DFT results

At the HSE level, a rhombohedral CaLa2ZrO6(11-20) slab (space group #148) (11.9-Å-thick slab) shows a computed E_gap of 4.76 eV.
According to rVV10, a nanosheet of monoclinic ditin trioxide (space group #12) (layer number N = 1) has a computed E_gap of 1.81 eV.
According to GGA-PBEsol, Hg2V2O7 (space group C2/m) has a computed E_gap of 1.64 eV.
According to HISS, K2AlF6 (space group P-3m1) (remark: doubtful: a missing or small moment may come from starting with too little spin, or none) has a computed E_gap of 0.00 eV.
According to HSE, a monoclinic La2Ni(110) slab (space group #12) (14.0-Å-thick slab) has a computed E_gap of 0.00 eV.
According to HISS, a rhombohedral ScZrPSe(11-20) slab (space group #160) (5.5-Å-thick slab) has a computed E_gap of 0.00 eV.
According to PBEsol+DMFT, Zr2PdGe2 (space group P4/mbm) has a computed E_gap of 0.00 eV.
According to DFT-LDA, a tetragonal CaAg2GeSi(100) slab (space group #107) (6.4-Å-thick slab) has a computed E_gap of 0.00 eV.
According to GGA-PBEsol, a rhombohedral PdCu2Sn4(10-11) slab (space group #166) (3.7-Å-thick slab) has a computed E_gap of 0.00 eV.
At the HSEsol level, the (100) surface of In2Al3P5 (space group C2) (8.9 Å film) shows a computed E_gap of 1.51 eV.
According to HSE, a tetragonal Ta7Nb(100) slab (space group #139) (9.3-Å-thick slab) has a computed E_gap of 0.00 eV.
According to HSE, the (010) surface of Ca5MnP4 (space group Cm) (6.1 Å film) (remark: not the ground state) has a computed E_gap of 0.52 eV.